The (101) surface of TaFeGe (space group Pnma) was studied in r2SCAN (remark: on (101), next to Ta), where its barrier to splitting adsorbed H2 in r2SCAN equals 0.41 eV and its transition-state energy for splitting H2 in r2SCAN equals -0.09 eV.
Within r2SCAN, the (001) surface of Ti2ZnN (space group Cmcm) (remark: on (001), next to Ti) is found to have a barrier to splitting adsorbed H2 in r2SCAN of 0.13 eV, a transition-state energy for splitting H2 in r2SCAN of -0.12 eV and an energy of H2's fragments side by side in r2SCAN of -0.89 eV.
Within r2SCAN, the HfTa2C3(010) surface (space group Immm) (remark: on (010), next to C and Hf) is found to have a barrier to splitting adsorbed H2 in r2SCAN of 0.70 eV, a barrier to splitting gaseous H2 in r2SCAN of 0.53 eV, an energy of H2's fragments side by side in r2SCAN of 0.37 eV and a transition-state energy for splitting H2 in r2SCAN of 0.53 eV.
Within r2SCAN, the Ba4ZnO(100) surface (space group Cmcm) (remark: on (100), next to Ba) is found to have a barrier to splitting adsorbed H2 in r2SCAN of 0.18 eV, a barrier to splitting gaseous H2 in r2SCAN of 0.09 eV, an energy of H2's fragments side by side in r2SCAN of -1.43 eV and a transition-state energy for splitting H2 in r2SCAN of 0.09 eV.
Within r2SCAN, the Cu3ScO6(021) surface (space group Cmmm) (remark: on (021), next to O and Sc) is found to have a barrier to splitting adsorbed H2 in r2SCAN of 0.89 eV, a barrier to splitting gaseous H2 in r2SCAN of 0.79 eV and a transition-state energy for splitting H2 in r2SCAN of 0.79 eV.
Within r2SCAN, the sulvanite Cu3TaS4(100) surface (remark: on (100), next to Cu and S) is found to have a barrier to splitting adsorbed H2 in r2SCAN of 1.76 eV, a barrier to splitting gaseous H2 in r2SCAN of 1.039 eV, an energy of H2's fragments side by side in r2SCAN of 0.83 eV and a transition-state energy for splitting H2 in r2SCAN of 1.04 eV.
the spinel Cu2GeO4(112) surface (space group I4_1/amd) was studied in r2SCAN (remark: on (112), next to Cu and O), where its barrier to splitting adsorbed H2 in r2SCAN equals 0.60 eV and its transition-state energy for splitting H2 in r2SCAN equals 0.51 eV.
The (010) surface of Cu2CdSiTe3Se (space group Cm) was studied in r2SCAN (remark: on (010), next to Cu), where its barrier to splitting adsorbed H2 in r2SCAN equals 0.61 eV, its barrier to splitting gaseous H2 in r2SCAN equals 0.54 eV and its transition-state energy for splitting H2 in r2SCAN equals 0.54 eV.